Computed values

DFT-HSE06 gives a defect pair of Si at the Zr position and Nb at the Zr position in baddeleyite (zirconium(IV) oxide) (charge 0, spin 1/2, about C1 symmetry, nucleus: Zr with 7 O at 2.03 to 2.36 Å, 3.5 Å from the atom with the most spin) (remark: hardly checked against measurements for such a metal; the isotropic part is numerically unsure by about 3 MHz; the isotropic part lacks core polarization) an A(⁹¹Zr) principal value (smallest in magnitude) of -5.21 MHz, a ⁹¹Zr principal hyperfine coupling constant of intermediate magnitude of -5.58 MHz and a ⁹¹Zr principal hyperfine coupling constant of largest magnitude of -7.07 MHz.